Computed values

We ran PBE+D3(BJ) on TaW3Se5Te3 in Pm (-1.5% uniaxial strain along [100]) and found that its unit cell dimension a is 5.791 angstrom, its b is 3.408 angstrom, its c-axis lattice parameter is 13.17 angstrom, its mass density is 9.649 g/cm³, its avg. NN distance r_NN is 2.585 angstrom and its shortest Te–neighbor distance in the first coordination shell is 2.710 angstrom.
We ran PBEsol on monoclinic FeCoB in No. 8 (+0.8% uniaxial strain parallel to [010]) and found that its unit cell dimension a is 7.048 angstrom, its b is 4.177 angstrom, its c-axis lattice parameter is 6.977 angstrom, its mass density is 8.122 g/cm³, its avg. NN distance r_NN is 2.097 angstrom and its shortest B–neighbor distance in the first coordination shell is 2.043 angstrom.